According to r2SCAN with HSE06 band edges, Cr on Sn's site in Be2Sn2As3P (space group C2) has an unpaired-spin count for q = 0 of 2, an unpaired-spin count for q = -1 of 3 and an unpaired-spin count for q = -2 of 4.
According to r2SCAN with HSE06 band edges, F on S's site in BaAuSF (space group Cmme) has an unpaired-spin count for q = +1 of 0.00, an unpaired-spin count for q = 0 of 1, an unpaired-spin count for q = -1 of 0.00 and an unpaired-spin count for q = -3 of 0.00.
At the r2SCAN+rVV10 with HSE06 band edges level, Cl on O's site in C7H7LiO4 (space group P21/c) (site 4e at 0.07 0.14 0.79) (remark: further charges may be stable) shows an unpaired-spin count for q = +1 of 0.00 and an unpaired-spin count for q = 0 of 1.
At the r2SCAN with HSE06 band edges level, an O interstitial (O(i)) in orthorhombic LaTa3O9 (space group Pnma) shows an unpaired-spin count for q = +2 of 0.00, an unpaired-spin count for q = +1 of 1, an unpaired-spin count for q = 0 of 0.00 and an unpaired-spin count for q = -2 of 0.00.
According to r2SCAN with HSE06 band edges, O-site Cl (Cl(O)) in monoclinic V2O3(SeO4)2 (space group C2/c) (8f (0.15, 0.12, 0.91)) has an unpaired-spin count for q = +1 of 0.00, an unpaired-spin count for q = 0 of 1 and an unpaired-spin count for q = -1 of 0.00.
At the r2SCAN with HSE06 band edges level, Cl-site S (S(Cl)) in orthorhombic Ba(NO3)Cl (space group Pnma) shows an unpaired-spin count for q = +3 of 0.00, an unpaired-spin count for q = +2 of 1, an unpaired-spin count for q = +1 of 0.00, an unpaired-spin count for q = 0 of 1 and an unpaired-spin count for q = -1 of 0.00.
According to r2SCAN with HSE06 band edges, antisite Ba on the Ni sublattice (Ba(Ni)) in hexagonal perovskite BaNiO3 (remark: further charges may be stable) has an unpaired-spin count for q = +2 of 0.00, an unpaired-spin count for q = +1 of 1, an unpaired-spin count for q = 0 of 2 and an unpaired-spin count for q = -1 of 1.
According to r2SCAN+rVV10 with HSE06 band edges, Ge on Zn's site in Cu2ZnGeTe4 (space group I-4) (remark: further charges may be stable) has an unpaired-spin count for q = +2 of 0.00, an unpaired-spin count for q = +1 of 1 and an unpaired-spin count for q = 0 of 0.00.
At the r2SCAN with HSE06 band edges level, O on F's site in PdF4 (space group Fdd2) (site 16b at 0.11 0.09 0.26) shows an unpaired-spin count for q = +1 of 0.00, an unpaired-spin count for q = 0 of 1 and an unpaired-spin count for q = -1 of 0.00.
At the r2SCAN with HSE06 band edges level, O-site N (N(O)) in tetragonal Na2HgO2 (space group I4/mmm) shows an unpaired-spin count for q = +2 of 1, an unpaired-spin count for q = +1 of 2, an unpaired-spin count for q = 0 of 1 and an unpaired-spin count for q = -1 of 0.00.
According to r2SCAN+rVV10 with HSE06 band edges, S-site As (As(S)) in orthorhombic Ta2Sb2S7 (space group Imm2) (crystallographic site 4d, (x, y, z) = (0, 0.31, 0.18)) has an unpaired-spin count for q = 0 of 1 and an unpaired-spin count for q = -1 of 0.00.
At the r2SCAN with HSE06 band edges level, W on Ta's site in LuTaO4 (space group I41/a) shows an unpaired-spin count for q = +1 of 0.00, an unpaired-spin count for q = 0 of 1 and an unpaired-spin count for q = -1 of 2.
At the r2SCAN with HSE06 band edges level, the Fe vacancy (V(Fe)) in alpha-FeP4 (4e site (0.14, 0.17, 0.38)) shows an unpaired-spin count for q = 0 of 0.00, an unpaired-spin count for q = -1 of 1 and an unpaired-spin count for q = -2 of 0.00.
According to r2SCAN with HSE06 band edges, the Ru vacancy (V(Ru)) in monoclinic RuAsSe (space group P21) (Wyckoff position 2a (0.22, 0.5, 0.96)) (remark: further charges may be stable) has an unpaired-spin count for q = 0 of 0.00, an unpaired-spin count for q = -1 of 1 and an unpaired-spin count for q = -2 of 0.00.
According to r2SCAN with HSE06 band edges, the Al vacancy (V(Al)) in orthorhombic Ga3Al2P3S3 (space group Pmm2) has an unpaired-spin count for q = +3 of 0.00, an unpaired-spin count for q = +1 of 0.00, an unpaired-spin count for q = 0 of 1, an unpaired-spin count for q = -1 of 0.00, an unpaired-spin count for q = -2 of 1 and an unpaired-spin count for q = -3 of 0.00.
According to r2SCAN with HSE06 band edges, Ga-site Si (Si(Ga)) in tetragonal AgMg2GaS4 (space group I-42m) has an unpaired-spin count for q = +1 of 0.00, an unpaired-spin count for q = 0 of 1 and an unpaired-spin count for q = -1 of 0.00.
At the r2SCAN with HSE06 band edges level, Al on Ca's site in anorthite (CaAl2Si2O8) (space group P-1) (site 2i at 0.19 0.08 0.08) shows an unpaired-spin count for q = +1 of 0.00, an unpaired-spin count for q = 0 of 1 and an unpaired-spin count for q = -1 of 0.00.
At the r2SCAN+rVV10 with HSE06 band edges level, antisite S on the Hg sublattice (S(Hg)) in cubic HgCd3S4 (space group P-43m) shows an unpaired-spin count for q = +2 of 0.00, an unpaired-spin count for q = +1 of 1, an unpaired-spin count for q = 0 of 0.00, an unpaired-spin count for q = -1 of 1 and an unpaired-spin count for q = -2 of 0.00.
According to r2SCAN with HSE06 band edges, O-site Cl (Cl(O)) in tetragonal SrWO4 (space group P4/nbm) (remark: further charges may be stable) has an unpaired-spin count for q = +1 of 0.00 and an unpaired-spin count for q = 0 of 1.
At the r2SCAN with HSE06 band edges level, La on Ca's site in CaSn(BO3)2 (space group R-3) shows an unpaired-spin count for q = +1 of 0.00, an unpaired-spin count for q = 0 of 1 and an unpaired-spin count for q = -1 of 0.00.
At the r2SCAN+rVV10 with HSE06 band edges level, Ge-site vanadium in orthorhombic GeSe2 (space group Fdd2) (crystallographic site 16b, atomic coordinates (0.12, 0.14, -0.02)) shows an unpaired-spin count for q = +1 of 0.00, an unpaired-spin count for q = 0 of 1 and an unpaired-spin count for q = -1 of 2.
At the r2SCAN+rVV10 with HSE06 band edges level, Te-site F (F(Te)) in orthorhombic Ag2SnTeS2 (space group Imm2) shows an unpaired-spin count for q = +1 of 0.00, an unpaired-spin count for q = 0 of 1 and an unpaired-spin count for q = -1 of 0.00.
According to r2SCAN with HSE06 band edges, O vacancy in La2ZnPtO6 (space group P21/c) (site 4e at 0.35 0.21 0.05) (remark: further charges may be stable) has an unpaired-spin count for q = +2 of 0.00, an unpaired-spin count for q = +1 of 1 and an unpaired-spin count for q = 0 of 0.00.
At the r2SCAN with HSE06 band edges level, antisite K on the Ca sublattice (K(Ca)) in monoclinic K2Ca6Si4O15 (space group P2/c) (2e site (0, 0.7, 0.25)) (remark: further charges may be stable) shows an unpaired-spin count for q = 0 of 1 and an unpaired-spin count for q = -1 of 0.00.
According to r2SCAN with HSE06 band edges, an Al interstitial (Al(i)) in orthorhombic Ba3Al2F12 (space group Pnnm) has an unpaired-spin count for q = +3 of 0.00, an unpaired-spin count for q = +2 of 1, an unpaired-spin count for q = +1 of 0.00, an unpaired-spin count for q = 0 of 1, an unpaired-spin count for q = -1 of 0.00 and an unpaired-spin count for q = -3 of 0.00.
At the r2SCAN with HSE06 band edges level, Bi-site Pb (Pb(Bi)) in monoclinic Sr2Bi2O5 (space group P21/m) (2e site (0.62, 0.25, 0.04)) (remark: further charges may be stable) shows an unpaired-spin count for q = 0 of 1 and an unpaired-spin count for q = -1 of 0.00.
At the r2SCAN with HSE06 band edges level, Sr-site Li (Li(Sr)) in tetragonal SrBe2N2 (space group I4/mcm) (remark: further charges may be stable) shows an unpaired-spin count for q = 0 of 1 and an unpaired-spin count for q = -1 of 0.00.
At the r2SCAN with HSE06 band edges level, the Ga vacancy (V(Ga)) in orthorhombic Zn2GaO2N (space group Cmc21) shows an unpaired-spin count for q = +3 of 0.00, an unpaired-spin count for q = +1 of 0.00 and an unpaired-spin count for q = -1 of 2.
According to r2SCAN with HSE06 band edges, Zn-site Li (Li(Zn)) in rhombohedral MgZnSeS (space group R3m) (remark: further charges may be stable) has an unpaired-spin count for q = 0 of 1 and an unpaired-spin count for q = -1 of 0.00.
According to r2SCAN with HSE06 band edges, the Mg vacancy (V(Mg)) in tetragonal BaMgAsF (space group P4/nmm) (remark: further charges may be stable) has an unpaired-spin count for q = +2 of 0.00, an unpaired-spin count for q = -1 of 1 and an unpaired-spin count for q = -2 of 0.00.
According to r2SCAN with HSE06 band edges, Ce on Zn's site in ZnInGaO4 (space group R3m) (remark: further charges may be stable) has an unpaired-spin count for q = +2 of 0.00 and an unpaired-spin count for q = +1 of 1.
According to r2SCAN with HSE06 band edges, the O vacancy (V(O)) in rhombohedral K2Pb(OH)6 (space group R-3) (remark: further charges may be stable) has an unpaired-spin count for q = +2 of 0.00, an unpaired-spin count for q = +1 of 1 and an unpaired-spin count for q = 0 of 0.00.